Simulation summary

* the reaction SiH4* → SiH3* + H* on Mo(110) precovered with 6.2 Br per nm², 1.12 nm² cell: RPBE//rev-vdW-DF2 (remark: the clean surface's value is doubtful) transition-state energy relative to that on the clean surface, both referenced to the gas phase 1.55 eV
* the reaction NH3* → NH2* + H* on Rh(111) precovered with 1.3 (Cp) per nm², 1.57 nm² cell: rev-vdW-DF2 (remark: this method missed its lab check on clean surfaces' barriers; the clean surface's cell may differ in width) transition-state energy relative to that on the clean surface, both referenced to the gas phase 0.11 eV
* reaction Ir(EtCp)(chd)* → Ir(cyclo[C(CHCH3)CHCHCHCH])(chd)* + H* on Ir(111) precovered with 7.4 O per nm², 1.61 nm² cell, chd: 1,3-cyclohexadiene: rev-vdW-DF2 (remark: this method missed its lab check on clean surfaces' barriers; the barrier may be too high, as the path starts above the reactants' lowest state; it binds differently on the clean surface) transition-state energy relative to that on the clean surface, both referenced to the gas phase 0.49 eV
* reaction RuCp2* + O* → Ru(Cp)* + cyclo[CH(O)CHCHCHCH]* on Ru(0001) precovered with 5.0 O per nm², simulation cell of 1.59 nm² in the surface plane: optB88-vdW//rev-vdW-DF2 (remark: the same calculation in rev-vdW-DF2 missed its lab check on clean surfaces' barriers; a lower path, on which other bonds change too, may exist; the barrier may be too low, as DFT didn't follow the whole path; the clean surface's value is doubtful; only an estimate, as no saddle converged; the clean surface's cell may differ in width) transition-state energy relative to that on the clean surface, both referenced to the gas phase 1.13 eV
* elementary step MoO2Cl2* → MoOCl2* + O* on the Si termination of tetragonal MoSi2(112) at 7.3 nm⁻² H precoverage, simulation cell of 1.24 nm² in the surface plane: optB88-vdW//rev-vdW-DF2 (remark: the same calculation in rev-vdW-DF2 missed its lab check on clean surfaces' barriers; the surface itself rearranges; the layer rearranges into a higher form than its reference, and a lower one may exist; the clean surface was searched harder than the layer) transition-state energy relative to that on the clean surface, both referenced to the gas phase 0.26 eV
* reaction Cu(acac)2* → Cu(acac)* + acac* on Al-terminated θ-CuAl2(001) precovered with 2.7 CH3CH(CH2)CH3 per nm², 1.83 nm² cell, acac: acetylacetonate: RPBE//rev-vdW-DF2 (remark: the surface itself rearranges; the layer rearranges into a higher form than its reference, and a lower one may exist; the search may have missed a lower arrangement of the layer; the clean surface's value is doubtful) transition-state energy relative to that on the clean surface, both referenced to the gas phase 1.79 eV
* the reaction Ni(CH2CHCH2)(Cp)* → Ni(CH2CHCH2)* + (Cp)* on Al/Ni-terminated NiAl(110) precovered with 12.8 Al per nm², 0.94 nm² cell: optB88-vdW//rev-vdW-DF2 (remark: the same calculation in rev-vdW-DF2 missed its lab check on clean surfaces' barriers; DFT didn't follow the whole path; it binds differently on the clean surface; the clean surface's value is doubtful) transition-state energy relative to that on the clean surface, both referenced to the gas phase -1.02 eV
* the reaction Si3H8* → SiH3SiH2* + SiH3* on Si-terminated C54-TiSi2(111) precovered with 8.8 Si per nm², 1.36 nm² cell: r²SCAN+rVV10//rev-vdW-DF2 (remark: the same calculation in rev-vdW-DF2 missed its lab check on clean surfaces' barriers; it binds differently on the clean surface) transition-state energy relative to that on the clean surface, both referenced to the gas phase 0.88 eV